Calculated properties

Task: estimate the HSE06 ΔSCF on r2SCAN+rVV10 geometries result for a surface Zn atom (bonded to 4 O; 1.2 Å below the adsorbate-free surface's top heavy atom; one of 3 alike) beside reacted SiHCl3 (split into Cl2HSi (on O) and Cl (on Zn)) on hydroxylated wurtzite ZnO(0001), with 5.6 bridging OH per nm² (coverage 0.92 per nm²) (remark: its lab check passed, but had no case like this; the slab has an unscreened polarization field; the slab's own field lowers the top's lines by roughly 0.2 eV against the substrate's; other products may be lower).
Answer: Zn 2p3/2 core-level shift with respect to the substrate line 0.60 eV